Computed values

[N12] Mg3WPt12 (space group P4/mmm), Ca substituting for Mg (site 1 of 2), 1 in 6: substitution energy = 0.2 eV
[rMS-RPBEl] InAuAs2 (space group C2/m): density of states within about 0.2 eV of the Fermi level = 0.234 states/eV per atom, mean Fermi velocity = 9.179 10⁵ m/s
[DFT-r2SCAN] Mg3Ga, (111) film, about 12 Å thick (remark: doubtful): density of states within about 0.2 eV of the Fermi level = 0.372 states/eV per atom
[PBEsol+SOC] wolframite-type scandium orthotantalate (space group P2/c), platinum replacing scandium (Pt_Sc), 25% Pt: net spin moment of the cell = 0.943 μB, largest spin moment on one atom = 0.509 μB, largest orbital moment on one atom, in size = 0.115 μB
[DFT-r2SCAN] wolframite-type ferrous tungstate(001), 4.9 Å film: surface energy = 0.9 J/m²
[DFT-r2SCAN] B4AlSbP2As2 (space group Imm2): density of states within about 0.4 eV of the Fermi level = 0.112 states/eV per atom
[PET-OMat-S (machine-learned potential)] TaAs (space group I41md), Ag substituting for Ta, 1 in 18: substitution energy = 2.7 eV
[rev-vdW-DF2] Pd8Cu2In(100) (space group C2/m), 13.2 Å film (remark: doubtful): density of states within about 0.2 eV of the Fermi level = 0.968 states/eV per atom